Rh2Pd13(001) (space group P-1), 7.6 Å thick
functional: DFT-HSE06
WF: 4.60 eV

MnBi2Te4 (space group P-1), neutral bismuth vacancy (V_Bi) (7-fold site), 28-atom simulation cell
functional: optPBE-vdW
remark: not the ground state
net spin magnetic moment per cell: 17 μB
max. atomic spin moment ms: 4.085 μB